ωB97M-V//ωB97X-D3(BJ) predicts that the process e⁻ + HNiPr2 → CH3CHNHCH(CH3)2⁻ + CH3 (DEA, gas phase) (parent molecule: diisopropylamine) (remark: not checked against measurements) has a thermodynamic energy threshold E_thr at 0 K of 3.79 eV.

rev-vdW-DF2 predicts that CH2OH* on F-precovered Ir(111), 3.9 F nm⁻² (slab area 1.03 × 10⁻¹⁴ cm² per cell) (remark: this method missed its lab check on clean surfaces) has a formation energy E_f with respect to gaseous CH4, H2O and H2 of 0.09 eV and an E_ads − E_ads(clean surface), positive if weaker of -0.66 eV.